crystal & symmetry & system & theory & result \\
\hline
Cu3Ag3Al2 intermetallic & Pmm2 & 1:1 superlattice & PBEsol & volume 14.2 Å³/atom \\
ZrTaV2GeSi & P4mm & 1:1 superlattice & SevenNet-0 (machine-learned potential) & bulk modulus 176 GPa \\